{"compound": "SbTaSe4", "space_group": "No. 8", "system": "two-dimensional (2D) nanosheet, 1 layer", "method": "LDA", "remark": "doubtful: it includes the strain energy of another functional's geometry", "formation enthalpy [eV/atom]": -0.32}
{"compound": "BiNbC2", "space_group": "R3m", "method": "vdW-DF", "remark": "doubtful: it includes the strain energy of another functional's geometry", "formation enthalpy [eV/atom]": 0.66}
{"compound": "Heusler ZnCo2Ge", "method": "PBEsol", "formation enthalpy [eV/atom]": -0.20}
{"compound": "Sb8SeS11", "space_group": "No. 6", "method": "LDA", "remark": "doubtful: it includes the strain energy of another functional's geometry", "formation enthalpy [eV/atom]": -0.33}
{"compound": "In4Sb2AsP", "space_group": "No. 111", "method": "LDA", "remark": "doubtful: it includes the strain energy of another functional's geometry", "formation enthalpy [eV/atom]": -0.09}
{"compound": "MgAlInTiN4", "space_group": "P3m1", "method": "rSCAN", "remark": "doubtful: it includes the strain energy of another functional's geometry", "formation enthalpy [eV/atom]": -0.90}
{"compound": "AlInO3", "space_group": "No. 155", "method": "MS2", "remark": "doubtful: it includes the strain energy of another functional's geometry", "formation enthalpy [eV/atom]": -2.28}
{"compound": "V2PbBaSe6", "space_group": "No. 187", "method": "PW91", "remark": "doubtful: it includes the strain energy of another functional's geometry", "formation enthalpy [eV/atom]": -0.82}